We ran HSE06-D3(BJ)//r2SCAN+rVV10 on the etch step (*Si)2SiCl2 + Cl2(g) → (*Si)SiCl3 + *SiCl (Cl2 breaking the Si-Si back bond; once the site has reacted with 1 HCl) on Si(111), with one H on each top Si atom (1.15 nm² cell) (remark: not checked against measurements) and found that its reactant adsorption energy before reaction (negative means binding) is -0.27 eV and its lowest reaction energy found among the sites, separated reactants to product is -1.94 eV.